According to r²SCAN, monoclinic Cd2SbAsS4Br2 (space group Cm) has a calculated band-gap energy of 1.40 eV.
At the SevenNet-0 (machine-learned potential) level, tetragonal Mg3ZrIr4 (space group P4/mmm) shows a GH of 35.72 GPa, a polycrystalline Young's modulus (Hill) of 98.81 GPa, an elastic stiffness constant C11 of 201.6 GPa, an elastic stiffness constant C12 of 95.91 GPa, an elastic stiffness constant C13 of 128.0 GPa and an elastic stiffness constant C33 of 160.9 GPa.
At the LDA level, tetragonal CaPdAlSi2 (space group I-4m2) ((100) plane strained biaxially by +3.6%, remaining dimensions unchanged) shows a N(E) within ~0.2 eV of EF of 0.232 states/eV per atom.
According to GGA-PBEsol, orthorhombic BaSrCaFeO5 (space group Imm2) (at 8 gigapascals) has a lowest optical-branch frequency at the BZ center (negative for an imaginary mode) of 104.3 cm^-1.
At the r²SCAN level, ScSbSe (space group P4/nmm) (+4.5% uniaxial strain along [001], other dimensions held) shows a calculated band-gap energy of 0.00 eV.
At the r²SCAN level, InAl2N3 (space group Imm2) shows an average volume per atom of 11.9 Å^3/atom.
At the MS-B86bl level, orthorhombic MoW (space group Amm2) shows a calculated band-gap energy of 0.00 eV.
According to HSE06, V3C2Si (space group P63/mmc) (remark: without LO-TO splitting) has a highest phonon wavenumber at q = 0 (without LO–TO splitting) of 723 cm^-1.
At the r²SCAN+rVV10 level, trigonal ZrMoS2Te2 (space group P3m1) shows an average volume per atom of 24.0 Å^3/atom.
According to GGA-PBEsol, tetragonal ZrV3Ru4 (space group P4/mmm) has a S-wave velocity of the polycrystalline material of 2.692 km/s and a Debye temperature from elastic constants of 373.5 K.
At the PET-OMAD-S (machine-learned potential) level, tetragonal SrCuO2 (strained +4.5% in shear between [110] and [001]) shows a lowest optical-branch frequency at the BZ center (negative for an imaginary mode) of 136.0 cm^-1.
According to SevenNet-l3i5 (machine-learned potential), tetragonal Ca3CuSn2 (space group P4/mmm) has a B0 of 38 GPa.
According to WC, tetragonal RbSrSb (space group P4/nmm) has an enthalpy of formation of -0.77 eV per atom.
At the PET-OMAD-S+D3(BJ) (machine-learned potential) level, 2H-WSe2 (uniaxial [11-20] strain of -1.5%) shows a total energy per atom referenced to zero strain of 2.757 meV atom⁻¹ and a uniaxial stress (+ tensile, − compressive) of -3.133 GPa.
According to r²SCAN, hexagonal CdV4GaC2 (space group P-6m2) has an average volume per atom of 12.5 Å^3/atom.
At the PET-MAD-S 1.6 (machine-learned potential) level, tetragonal MgZnO2 (space group P4/mmm) (uniaxial [110] strain of +3%) shows a Tr(κL)/3 at 300 K of 12.88 W m-1 K-1, a basal-plane (⊥ c) lattice thermal conductivity at T = 300 K of 13.83 W m-1 K-1, a κL,c(300 K) of 10.97 W m-1 K-1 and a lattice thermal conductivity (κxx + κyy + κzz)/3 at 300 K with one isotope per element of 13.14 W m-1 K-1.